Calculated properties

RbSc(SO4)2 (space group P-3m1) / DFT (r2SCAN) / per cent change in a-axis length for a unit-cell volume change of 1 per cent 0.09 / percent expansion of the c axis for 1% volume expansion 0.81
ScCo2Si2 (space group I4/mmm) / DFT (r2SCAN) / per cent change in a-axis length for a unit-cell volume change of 1 per cent 0.33 / percent expansion of the c axis for 1% volume expansion 0.34
LuSF (space group R-3m) / DFT (r2SCAN) / per cent change in a-axis length for a unit-cell volume change of 1 per cent 0.35 / percent expansion of the c axis for 1% volume expansion 0.31
CaPt5 (space group #191) / DFT (r2SCAN) / per cent change in a-axis length for a unit-cell volume change of 1 per cent 0.40 / percent expansion of the c axis for 1% volume expansion 0.21
Bi3AsS3 (space group #11) / r2SCAN+rVV10 / per cent change in a-axis length for a unit-cell volume change of 1 per cent 0.51 / per cent change in b-axis length for a unit-cell volume change of 1 per cent 0.08 / percent expansion of the c axis for 1% volume expansion 0.41
zirconium monosulfide (space group #129) / DFT (r2SCAN) / per cent change in a-axis length for a unit-cell volume change of 1 per cent 0.25 / percent expansion of the c axis for 1% volume expansion 0.51
zirconium carbosulfide MAX phase / DFT (r2SCAN) / per cent change in a-axis length for a unit-cell volume change of 1 per cent 0.35 / percent expansion of the c axis for 1% volume expansion 0.30
HfNb2C3 (space group P-3m1) / DFT (r2SCAN) / per cent change in a-axis length for a unit-cell volume change of 1 per cent 0.34 / percent expansion of the c axis for 1% volume expansion 0.31
disodium cyanamide (space group #12) / DFT (r2SCAN) / per cent change in a-axis length for a unit-cell volume change of 1 per cent 0.25 / per cent change in b-axis length for a unit-cell volume change of 1 per cent 0.35 / percent expansion of the c axis for 1% volume expansion 0.53
CuRu2O6 (space group #136) / DFT (r2SCAN) / per cent change in a-axis length for a unit-cell volume change of 1 per cent 0.46 / percent expansion of the c axis for 1% volume expansion 0.08
orthorhombic cobalt diselenide (space group #58) / DFT (r2SCAN) / per cent change in a-axis length for a unit-cell volume change of 1 per cent 0.29 / per cent change in b-axis length for a unit-cell volume change of 1 per cent 0.34 / percent expansion of the c axis for 1% volume expansion 0.38
ZnInON (space group #29) / DFT (r2SCAN) / per cent change in a-axis length for a unit-cell volume change of 1 per cent 0.35 / per cent change in b-axis length for a unit-cell volume change of 1 per cent 0.26 / percent expansion of the c axis for 1% volume expansion 0.39